First-principles data

At the r2SCAN level, orthorhombic NaLiRu₂O₄ (space group No. 43) shows an average distance from Na to its 6 nearest neighbors of 2.181 Å.